Calculated properties

Q: What does transition-state theory on r²SCAN+rVV10 give for the reaction [C5H4N]* + Ru(chd)(CO)3 → [C5H4N]Ru(chd)(CO)2* + CO (Ru(chd)(CO)3 = tricarbonyl(1,3-cyclohexadiene)ruthenium) at a full inhibitor layer of pyridine (bound by pyridine → C5H4N* + ½ H2; 4.7 per nm²) on bare Cu(111) surface (1.48 nm² periodic slab, gas held at 10 Pa) (remark: not checked against measurements; a surface atom is drawn up, over an unknown barrier; from a constrained structure, not a true saddle; with estimated vibrations)?
A: The Arrhenius activation energy of the surface reaction starting from the adsorbed state at 250 °C is 3.55 eV, the log10(A / s⁻¹) for the reaction from the adsorbed state at 250 °C is 14.1, the base-10 logarithm of the unimolecular rate constant from the adsorbed state in s⁻¹ at 250 °C is -20.1 and the log10 of the reactive sticking coefficient at 250 °C is -35.0.

Task: estimate the transition-state theory on ωB97M-V//r²SCAN+rVV10 result for the reaction Si-H* + Hf(OiPr)4 → Si-OiPr* + HfH(OiPr)3 (Hf(OiPr)4 = tetraisopropoxohafnium) on 2×1-reconstructed Si(100) with both atoms of each dimer terminated by one H apiece (2.36 nm² periodic slab, gas held at 10 Pa) (remark: r2SCAN+rVV10 missed its lab check on sticking probabilities).
Answer: Arrhenius activation energy of the surface reaction starting from the adsorbed state at 250 °C 0.99 eV, base-10 logarithm of the unimolecular rate constant from the adsorbed state in s⁻¹ at 250 °C 2.3, decadic logarithm of the reverse reaction rate constant, k in s⁻¹, at 250 °C 5.3 and log10 of the reactive sticking coefficient at 250 °C -9.2

Task: estimate the optB88-vdW//r²SCAN+rVV10 result for bis(ethylbenzene)molybdenum adsorbed on a full inhibitor layer of butanethiol (bound by BuSH → C4H9S* + ½ H2; 6.1 per nm²), less one molecule per cell, on bare W(110) surface (simulation cell cross-section 1.48 nm²) (remark: not checked against measurements; a structure isn't fully relaxed; the reference layer relaxed to a lower form).
Answer: molecular E_ads, negative for exothermic adsorption -0.81 eV

Q: What does HSE06-D3(BJ)//r²SCAN+rVV10 give for the reaction Ge-H* + MoF6 → Ge-F* + MoHF5 on dimerized (100) face of Si0.5Ge0.5 (2×1 reconstruction, every dimer atom singly H-terminated) (simulation cell cross-section 1.22 nm²) (remark: r2SCAN+rVV10 missed its lab check on barriers; a higher saddle may lie on the way; one random arrangement of the alloy; the path was followed in a higher electronic state)?
A: The ETS relative to the separated reactants is 0.35 eV.

Task: estimate the transition-state theory on r²SCAN+rVV10 result for the reaction [C6H6N]* + WOCl4 → Cl* + [C6H6N]WOCl3 at a full inhibitor layer of aniline (bound by aniline → C6H6N* + ½ H2; 4.5 per nm²) on pristine (100) surface of TiN (1.78 nm² periodic slab, gas held at 10 Pa) (remark: not checked against measurements; from a constrained structure, not a true saddle; the adsorbed precursor is ionized, so this holds only at about one per cell; the top may be a constrained point on the way into the layer; with estimated vibrations).
Answer: Arrhenius activation energy of the surface reaction starting from the adsorbed state at 400 °C 1.51 eV, log10(A / s⁻¹) for the reaction from the adsorbed state at 400 °C 11.2 and base-10 logarithm of the unimolecular rate constant from the adsorbed state in s⁻¹ at 400 °C -0.1

Task: estimate the HSE06-D3(BJ)//r²SCAN+rVV10 result for an inhibitor layer of phenylphosphonic acid (bound by PhPO3H2 + OH* → PC6H6O3* + H2O) on methylated amorphous SiO2 (a model of SiOCH), with 2.8 Si-CH3 and 1.4 OH per nm² (1.45 nm² cell) (remark: r2SCAN+rVV10 missed its lab check on layers' densities and losses; another form might fill its gaps; one patch of a glass that a learned potential made; the slab may have a lower form).
Answer: saturation density of molecules, until sites are exhausted or further molecules bind over 0.5 eV more weakly than the first 0.7 molecules per nm²

Task: estimate the optB88-vdW//r²SCAN+rVV10 result for the reaction Ru(tmm)(CO)3 → C7H5O3Ru* + H* (by C-H scission; Ru(tmm)(CO)3 = tricarbonyl(trimethylenemethane)ruthenium) on bare NiAl(110) (0.92 nm² cell) (remark: r2SCAN+rVV10 missed its lab check on barriers; a higher saddle may lie on the way).
Answer: ETS relative to the separated reactants -0.20 eV

Q: What does transition-state theory on r²SCAN+rVV10 give for tricarbonyl(trimethylenemethane)ruthenium adsorbed on a full inhibitor layer of aniline (bound by aniline → aniline*; 3.3 per nm²) on a-HfO2 with 6.7 F/nm² (1.19 nm² periodic slab, gas held at 10 Pa) (remark: not checked against measurements; one patch of a glass that a learned potential made; the slab has a lower form; with estimated vibrations)?
A: The log10 of the equilibrium site occupancy (fraction of sites) by the intact molecule at 250 °C, neglecting reactions is -8.6.

Q: What does transition-state theory on optB88-vdW//r²SCAN+rVV10 give for the reaction Ru(C6H6)(chd·H)* + H2 → Ru(chd·H)(H2)* + C6H6 (with the co-reactant's H-H bond parted) on a-Al2O3/O-Ru(C6H6)(chd·H)* with 7.2 OH nm⁻², formed via O-H* + Ru(C6H6)(chd) → O-Ru(C6H6)(chd·H)* (1.11 nm² periodic slab, gas held at 10 Pa) (remark: not checked against measurements; a higher saddle may lie on the way; a lower path may exist; one patch of a glass that a learned potential made; the slab has a lower form; with estimated vibrations)?
A: The Arrhenius activation energy of the surface reaction starting from the adsorbed state at 250 °C is 0.95 eV, the base-10 logarithm of the unimolecular rate constant from the adsorbed state in s⁻¹ at 250 °C is 2.9 and the log10 of the reactive sticking coefficient at 250 °C is -9.7.

Q: What does r²SCAN+rVV10 give for bis(ethylbenzene)molybdenum adsorbed on bare TaN(100) (cubic, distorted) (simulation cell cross-section 1.54 nm²) (remark: a structure isn't fully relaxed; the adsorbed molecule has a nearly broken bond; the ideal slab's distortion is peculiar to this cell)?
A: The change in the cell's dipole moment on adsorption (positive if its positive end points outward) is 0.18 e Å, the work-function shift on adsorption is -0.25 eV, the zero-point vibrational energy correction to E_ads is -0.05 eV and the entropy of adsorption in the harmonic approximation at 250 °C and 1 bar is -215 J/(mol K).

Q: What does transition-state theory on r²SCAN+rVV10 give for the reaction Ru(dmpd)* + H2 → RuH(dmpd)* + H* (with that H on an atom that held the fragment) on amorphous Si3N4 with 4.3 NH2 and 4.3 NH per nm², carrying the product of N-H* + Ru(dmpd)2 → N-Ru(dmpd)* + Hdmpd (1.16 nm² periodic slab, gas held at 10 Pa) (remark: not checked against measurements; its edge-sharing tetrahedra may be unusually reactive; one patch of a glass that a learned potential made; the precursor's own reaction is doubtful; the slab has a lower form)?
A: The Arrhenius activation energy of the surface reaction starting from the adsorbed state at 250 °C is 0.49 eV, the log10(A / s⁻¹) for the reaction from the adsorbed state at 250 °C is 13.0, the base-10 logarithm of the unimolecular rate constant from the adsorbed state in s⁻¹ at 250 °C is 8.3, the decadic logarithm of the reverse reaction rate constant, k in s⁻¹, at 250 °C is 7.6 and the log10 of the gross forward rate per site in s⁻¹ at 250 °C, not corrected for the reverse reaction is -1.4.

Q: What does transition-state theory on r²SCAN+rVV10 give for the reaction MoOF3* + H2 → MoHF3(OH)* on O-MoOF3*-bearing hydroxylated monoclinic ZrO2(-111) (4.5 bridging OH per nm²), from O-H* + MoOF4 → O-MoOF3* + HF (1.33 nm² periodic slab, gas held at 10 Pa) (remark: not checked against measurements; includes a rearrangement of the surface; the product can fall back, so it assumes a further step that takes 1 s; with estimated vibrations)?
A: The log10 of net reaction events per site per second at 150 °C, disregarding competing reactions is -14.1, the log10 of net reaction events per site per second at 250 °C, disregarding competing reactions is -13.6, the log10 of net reaction events per site per second at 350 °C, disregarding competing reactions is -13.3 and the log10 of net reaction events per site per second at 450 °C, disregarding competing reactions is -13.0.

Q: What does transition-state theory on HSE06-D3(BJ)//r²SCAN+rVV10 give for H2 adsorbed on amorphous WO3 with 4.1 OH per nm² (a model of tungsten's native oxide), carrying the product of O-H* + Ru(acac)2(CO)2 → O-Ru(acac)(CO)2* + Hacac (1.46 nm² periodic slab, gas held at 10 Pa) (remark: not checked against measurements; one patch of a glass that a learned potential made; the precursor's own reaction is doubtful)?
A: The log10 of the equilibrium site occupancy (fraction of sites) by the intact molecule at 250 °C, neglecting reactions is -7.3.

Task: estimate the rev-vdW-DF2//r²SCAN+rVV10 result for bis(ethylcyclopentadienyl)ruthenium adsorbed on bare Ir(111) surface (simulation cell cross-section 1.02 nm²) (remark: this method missed its lab check on desorption; crowded by its periodic images; the adsorbed molecule has a nearly broken bond).
Answer: molecular E_ads, negative for exothermic adsorption -2.46 eV

Q: What does rev-vdW-DF2//r²SCAN+rVV10 give for the reaction Ru(EtCp)2 → Ru(EtCp)* + EtCp* (Ru(EtCp)2 = bis(ethylcyclopentadienyl)ruthenium) on bare Pnma-NiSi(010) (b < a, c) (simulation cell cross-section 1.13 nm²) (remark: not checked against measurements; the slab has a lower form)?
A: The reaction energy with the products still adsorbed, referenced to the separated reactants is -2.86 eV.

Task: estimate the transition-state theory on HSE06-D3(BJ)//r²SCAN+rVV10 result for HfCl4 adsorbed on a full inhibitor layer of (dimethylamino)trimethylsilane (bound by SiMe3(NMe2) + H* → SiC3H9* + C2H7N; 2.8 per nm²) on wurtzite-type CoO(0001) surface with a bridging OH coverage of 5.7 nm⁻² (model of the native oxide of Co) (simulation cell cross-section 1.40 nm²) (remark: not checked against measurements; with estimated vibrations).
Answer: common logarithm of k_des in s⁻¹ for the molecularly adsorbed species leaving intact at 150 °C 12.5